m-HfO2, oxygen vacancy complexed with a silicon-for-hafnium substitution, on the O site with 3 Hf neighbours at a mean 2.08 Å, net spin 1 μB at charge +1 and 0 μB at charge 0, in a metastable form at charge 0 / r2SCAN (remark: one charge is never the lowest (negative U); such energies were too low in their lab check) / vertical excitation energy from the defect level to the CBM, initial charge state 0 2.55 eV